Computed values

Calculations on a C dangling bond back-bonded to three Si atoms near the interface of SiO₂ on the polar faces of 4H-SiC (model 4) (1.0 Å from the SiO₂/4H-SiC(0001̄) C-face interface (interface 2), on the 4H-SiC side) with r2SCAN (remark: one site in one model; shallow levels aren't counted) yield a thermodynamically stable charge state with E_F at the 4H-SiC valence band maximum of 0.00 e and an equilibrium charge state at E_F = E_C in 4H-SiC of -1 e.